a-InGaZnO (In:Ga:Zn = 1:1:4), Zn atom (bonded to 5 O; 2.88 Å from the defect) at interstitial H (charge +1; as a hydroxyl; nearest metals Zn at 2.5 Å, In at 2.6 Å, Ga at 2.7 Å, In at 2.8 Å and Zn at 2.9 Å); HSE06 on r²SCAN geometries (remark: such values missed their lab check; a learned potential made the glass); QCC C_Q for Zn-67 12.2 MHz
diamond-cubic Ge [Fd-3m], Ga on Ge's site; r2SCAN; Bader charge of the Ga atom in charge state -1 0.35 e
wurtzite Al0.75Sc0.25N with La on 4.17% of the cation sites, stress-free, one quasi-random Al34Sc12La2N48 cell; LDA (remark: the same calculation in r2SCAN+rVV10 missed its lab check); ion-clamped dielectric constant perpendicular to c 5.45; electronic contribution-only relative permittivity ε∞,33, 3 ∥ c 5.63
Cu2O(100) with 5.6 bridging OH per nm² (a model of copper's native oxide), reaction HfCpCl3 → Hf(C5H5)Cl2* + Cl* (with one of the surface's OH pulled off it and onto the Hf, so that the unit has no bond to the surface; HfCpCl3 = trichloro(cyclopentadienyl)hafnium), 1.43 nm² cell; HSE06-D3(BJ)//r²SCAN+rVV10 (remark: r2SCAN+rVV10 missed its lab check on barriers; an approximate top, which may be no true saddle; includes a rearrangement of the surface); Ea from the adsorbed state 0.15 eV